Calculated properties

4H-silicon carbide (P6_3mc), Fe_i defect, total magnetic moment 0 μB for q = +2 and 1 μB for q = +1, metastable configuration at q = +1 by DFT-HSE06 (remark: a lower electronic state was found; from an extrapolated curve; such barriers missed their lab check, and real ones can be far lower) → classical capture barrier from the configuration-coordinate curves (electron capture at charge +2) 1.57 eV
gaseous AlMe2(dmae), name: (2-dimethylaminoethoxo)dimethylaluminium by ωB97M-V//ωB97X-D3(BJ) (remark: not checked against measurements) → vertical ionization energy 8.65 eV, adiabatic ionization energy 8.02 eV
reaction Ir(CH2CHCH2)3(g) + 21 O3(g) → Ir(s) + 9 CO2(g) + 9/2 H2(g) + 21 O2(g) + 3 H2O(g) by optB88-vdW//rev-vdW-DF2 (remark: this method missed its lab check, putting depositions too far uphill) → electronic reaction energy -72.57 eV, reaction free energy with each gas at 1 bar (200 °C) -83.17 eV, reaction free energy with each gas at 1 bar (300 °C) -85.30 eV, reaction free energy with each gas at 1 bar (400 °C) -87.39 eV
α-cristobalite SiO2(101) terminated by 4.9 non-geminal single silanol groups per nm², reaction O-WF5* + H2O2 → O-WF4(OOH)* + HF (co-reactant's ligand exchange; following O-H* + WF6 → O-WF5* + HF; the grafted W is bonded to one O of the surface), 1.63 nm² simulation cell by rev-vdW-DF2//r2SCAN+rVV10 (remark: not checked against measurements) → adsorption energy before reaction (negative if bound) -0.71 eV, reaction energy (from the separated reactants to the separated products) 0.27 eV, reaction energy (from the separated reactants to the separated products, at the best site found) -0.11 eV, reaction energy (from the separated reactants to the adsorbed products, before desorption) 0.18 eV, desorption energy of the gaseous product 0.09 eV
amorphous InGaZnO4 (cooled at 270 K/ps), Ga atom (neighbours O at 1.88, 1.88, 1.98 and 1.99 Å; H at 1.80 Å; nearest metal In at 2.99 Å; 1.8 Å from the defect) at an O vacancy holding one H (charge +1; as H on metal; the missing O was bonded to 1 In, 1 Ga and 1 Zn; nearest metals Ga at 2.0 Å, In at 2.1 Å, Zn at 2.7 Å, In at 3.1 Å and Ga at 3.4 Å) by DFT-r2SCAN (remark: such values missed their lab check; a learned potential made the glass; the sign means little, as η is near 1) → quadrupole coupling C_Q of ⁷¹Ga 4.6 MHz, field-gradient asymmetry η 1
the aqueous cleavage of the Si-C bond of SiF3-CH2SiH3 (a cluster model of SiC or SiCO) by F⁻, 3 further explicit waters, etchant at 1 mol/L, associative path by PBE0-D3(BJ)/SMD//B3LYP-D4 (remark: this method missed its lab check; the change with temperature is unreliable) → log10 of the Eyring rate per bond in s⁻¹ (80 °C, 1 mol/L of etchant) -5.5
AlHBr(ads) → AlH(ads) + Br(ads) on Al-terminated Al3Ti(110) by rev-vdW-DF2 → Al-Br distance in the transition state (breaking bond) 3.17 Å, magnitude of the transition state's imaginary frequency (rigid slab) 44 cm-1, net Bader charge on the adsorbate in the transition state -0.81 e, zero-point correction to the forward barrier -0.03 eV
Ti-doped polar orthorhombic ZrO2 (Pca2₁) with Ti on 6.25% of cation sites, film orientation (001), biaxial strain +2%, one Zr30Ti2O64 SQS, switching path: uniform, polar ↔ spacer layer swap by DFT-r2SCAN (remark: not checked against measurements; probably an upper bound) → switching barrier 2.1 meV per formula unit
amorphous In-Ga-Zn-O (In:Ga:Zn = 5:1:6), O atom (bonded to 3 In and 1 Zn; 3.30 Å from the defect) at interstitial H (charge +1; as a hydroxyl; nearest metals Zn at 2.6 Å, In at 2.7 Å, In at 2.7 Å, In at 2.9 Å and Zn at 2.9 Å) by DFT-r2SCAN (remark: not checked against measurements; a learned potential made the glass; without the cell's charged background, about 0.2 eV higher per unit of positive charge; with the core hole its sign may differ) → initial-state O 1s binding-energy shift (relative to its element's mean in the defect-free film) 0.46 eV, initial-state O 1s binding-energy shift (relative to the same atom without the defect) 0.06 eV
amorphous In-Ga-Zn-O (In:Ga:Zn = 2:3:1), O atom (bonded to 2 In and 1 Ga; 2.84 Å from the defect) at interstitial H (charge -1; as H on metal; nearest metals In at 1.8 Å, In at 2.1 Å, Ga at 2.9 Å, In at 3.0 Å and Ga at 3.4 Å) by DFT-r2SCAN (remark: not checked against measurements; a learned potential made the glass; usually not the lowest form at this charge; without the cell's charged background, about 0.2 eV higher per unit of positive charge; with the core hole its sign may differ) → initial-state O 1s binding-energy shift (relative to its element's mean in the defect-free film) -0.29 eV, initial-state O 1s binding-energy shift (relative to the same atom without the defect) -0.16 eV
m-zirconium dioxide, V_Zr defect, μ_tot(q = -3) = 1 μB, μ_tot(q = -4) = 0 μB by DFT-r2SCAN (remark: one charge is never the lowest (negative U); the carrier changes its orbital on the way; the host also self-traps holes; from an extrapolated curve; such barriers missed their lab check, and real ones can be far lower) → classical capture barrier from the configuration-coordinate curves (hole capture at charge -4) 0.00 eV, Marcus capture barrier (hole capture at charge -4) 0.01 eV
Al3Sc (Pm-3m), free-standing 1.18 nm thick (111) film, 5 atomic layers, 300 K, current along [1-21] by DFT-r2SCAN (remark: not checked against measurements) → ballistic conductance per width 5.17 G₀/nm, ballistic conductance per cross-sectional area 0.339 ×10¹⁵ S/m², ratio to the bulk's ballistic conductance per area 0.603, ratio to the bulk's conductivity (at the same constant relaxation time) 0.329
amorphous HfO2 surface bearing 6.7 OH groups per nm², reaction [C6H6N]* + HfI4 → I* + [C6H6N]HfI3 at a full inhibitor layer of aniline (bound by aniline + OH* → C6H6N* + H2O; 4.2 per nm²), less one molecule per cell,, 1.19 nm² periodic slab model by ωB97M-V//r2SCAN+rVV10 (remark: not checked against measurements; from a constrained structure, not a true saddle; one patch of a glass that a learned potential made; the constraint may raise the top) → transition-state energy (relative to the separated reactants) -0.28 eV, activation barrier (from the adsorbed state) 0.63 eV
uncovered (0001) face of cobalt, S atom (bonded to H and C, and to 2 Co of the surface) of intact adsorbed EtSH, surface coverage 1.19 nm⁻² by r2SCAN ΔSCF on r2SCAN+rVV10 geometries (remark: not checked against measurements; at best metastable, as a reacted form is lower) → core-level S 2p3/2 binding-energy shift (relative to S bonded to H and C in gaseous EtSH, after adding the adsorbate-free surface's work function) -0.29 eV, initial-state part of the S 2p3/2 shift (relative to S bonded to H and C in gaseous EtSH, after adding the adsorbate-free surface's work function) 3.02 eV, final-state (screening) part of the S 2p3/2 shift (relative to S bonded to H and C in gaseous EtSH, after adding the adsorbate-free surface's work function) -3.31 eV
amorphous In-Ga-Zn oxide (In:Ga:Zn = 1:3:2), O atom (neighbours Ga at 1.93 Å (which has 4 O), Ga at 1.96 Å (4 O), Ga at 1.99 Å (4 O), In at 2.44 Å (4 O); 2.37 Å from the defect) at an O vacancy holding two H (charge 0; as two H on metals; the missing O was bonded to 2 In and 1 Ga; nearest metals In at 1.8 Å, Ga at 1.8 Å, In at 2.3 Å, Ga at 3.1 Å and Ga at 3.2 Å) by HSE06 on r2SCAN geometries (remark: such values missed their lab check; a learned potential made the glass) → quadrupole coupling C_Q of ¹⁷O 3.84 MHz, field-gradient asymmetry η 0.41
reaction iPr-dad* → CH3CH(CH3)NCHCNCH(CH3)CH3* + H* on Si-terminated NiSi2(111), iPr-dad: 1,4-diisopropyl-1,4-diazabutadiene by r2SCAN+rVV10//rev-vdW-DF2 (remark: not checked against measurements) → reaction energy (each species adsorbed separately) 0.42 eV
clean (110) facet of W, reaction Zr(NMe2)4 → C8H23N4Zr* + H* (by C-H scission; Zr(NMe2)4 = tetrakis(dimethylamido)zirconium) at a full inhibitor layer of acetylacetone (enol) (bound by Hacac → C5H7O2* + ½ H2; 2.7 per nm²), less one molecule per cell,, 1.48 nm² surface unit cell, gas-phase pressure of 10 Pa by transition-state theory on r2SCAN+rVV10 (remark: not checked against measurements; with estimated vibrations) → Arrhenius activation energy of the reaction from the adsorbed state (250 °C) 0.28 eV, log10 of the prefactor of the reaction from the adsorbed state in s⁻¹ (250 °C) 13.1, log10 of the rate constant of the reaction from the adsorbed state in s⁻¹ (250 °C) 10.4, log10 of the reverse rate constant in s⁻¹ (250 °C) 2.1, log10 of the reaction probability per collision (250 °C) -4.1
dissociative (e,2e) ionization of gas-phase V(SH)2 to SH⁺ and neutral V(SH) by ωB97M-V//ωB97X-D3(BJ) (remark: not checked against measurements) → thermochemical threshold energy at 0 K 13.81 eV
OH-covered Cu2O(100) (5.6 bridging OH per nm²), a model for native Cu oxide, inhibitor layer of butylphosphonic acid (bound by BuPO3H2 + OH* → PC4H10O3* + H2O), 1.43 nm² periodic slab model by optB88-vdW//r2SCAN+rVV10 (remark: r2SCAN+rVV10 missed its lab check on layers' densities and losses) → saturation coverage (until sites run out or further molecules gain over 1.0 eV less than the first) 5.6 molecules per nm²
the reaction Ta(NH3)Br3* → Ta(NH2)Br3* + H* on N-terminated ε-TaN(10-11) by RPBE//rev-vdW-DF2 → activation barrier from the adsorbed reactant 1.00 eV
the aqueous equilibrium [In(H2O)6]³⁺ + S2O3²⁻ ⇌ [In(S2O3)(H2O)5]⁺ + H2O, ligand, in any protonation state: thiosulfate by ωB97M-V/C-PCM//B3LYP-D4 with no outer waters (remark: the same calculation in ωB97M-V/SMD missed its lab check) → log10 of the binding constant at 25 °C 26.5
bare InP (001) slab with a mixed-dimer 2×4 reconstruction, neutral N atom on P's site, 2.77 nm² simulation cell by ωB97M-V//r2SCAN+rVV10 (remark: r2SCAN+rVV10 missed its lab check) → segregation energy from the seventh atomic layer to the third atomic layer (negative if favourable) -0.33 eV, segregation energy from the seventh atomic layer to the fifth atomic layer (negative if favourable) -0.20 eV
clean (111) facet of Pt, reaction Hf(NMe2)4 → C8H23HfN4* + H* (by C-H scission; Hf(NMe2)4 = tetrakis(dimethylamido)hafnium) at a full inhibitor layer of ethanol (bound by EtOH → C2H5O* + ½ H2; 4.2 per nm²), less one molecule per cell,, 1.67 nm² surface unit cell, gas-phase pressure of 10 Pa by transition-state theory on r2SCAN+rVV10 (remark: not checked against measurements; from a constrained structure, not a true saddle; with estimated vibrations) → log10 of the reverse rate constant in s⁻¹ (250 °C) 7.7, log10 of the reaction probability per collision (250 °C) 0.0
a 2-atom Ir cluster on bare TiN(100), lowest form found, unreacted with the surface by r2SCAN+rVV10 (remark: this method missed its lab check) → binding energy per atom against isolated adatoms (positive if bound) 0.48 eV, energy to detach one atom as an isolated adatom 0.97 eV, energy per atom relative to the bulk metal 2.42 eV, binding energy per atom against free atoms (positive if bound) 5.15 eV